DFT results

Compound  Symmetry  System  Functional  Separation of the tungsten–selenium neighbours most extended by the load when sheared to 5.2% strain [Å]  Separation of the tungsten–selenium neighbours most extended by the load when sheared to 6.1% strain [Å]  Separation of the tungsten–selenium neighbours most extended by the load when sheared to 7% strain [Å]  Separation of the tungsten–selenium neighbours most extended by the load when sheared to 10.5% strain [Å]
WSe2  #194  2H polytype, in shear on (0001) along [1-100], other stresses relaxed  r2SCAN+rVV10  2.534  2.533  2.533  2.531